First-principles data

We ran r2SCAN on Ga2SiS (I-42d, tetragonal) (element: Si) and found that its average screening contribution to the Si 2p3/2 shift is -0.10 eV.